Calculated properties

Calculations on zirconium nickel oxide (Zr₃NiO) (Cmcm) ((010) in-plane biaxial strain of +0.75%) with MACE-MPA-0 (machine-learned potential) yield an E_strain of 1.121 meV/atom and a ⟨σ∥⟩ (tension positive) of 1.446 GPa.